Simulation summary

rVV10 gives orthorhombic PtMo$_{3}$Te$_{8}$ [Pmm2] ((010) plane strained biaxially by +0.75%) a volume of 27 Å³/atom.

PBE+D3(BJ) predicts that trigonal CdBeSSe [P3m1] has a theoretical VBM–CBM gap of 1.0 eV.

GGA-PBE gives CsP4F13 [I-4] (-0.75% uniaxial strain along [001]) a volume of 19 Å³/atom.

GGA-PBEsol predicts that cubic CaTiO$_{3}$ (remark: doubtful) has a lowest zone-centre optic mode frequency (negative when imaginary) of -136.1 1/cm.